crystal, space group, case, theory, remark, result
MgTi5N6, C2/m, -, PBEsol, -, density of states N(E) averaged over approximately EF ± 0.4 eV 0.318 states/eV per atom; G_VRH 199.8 GPa; Young's modulus E in the Hill approximation 482.8 GPa; polycrystalline Poisson's ratio ν (Hill average) 0.208; polycrystalline longitudinal sound velocity 10.25 km s⁻¹; polycrystalline shear wave velocity 6.225 km s⁻¹
HgAs2, P-3m1, "(11-20) face, 5.5 Å film", optB88-vdW, doubtful: it includes the strain energy of another functional's geometry, surface energy 0.59 J/m²
BaMg2AgGa, I4mm, "(100) face, 7.0 Å film", vdW-DF2, -, WF 3.42 eV
RbK2Bi, P-6m2, "(11-20) surface, 6.2 Å film", r2SCAN, -, VBM depth below vacuum 2.01 eV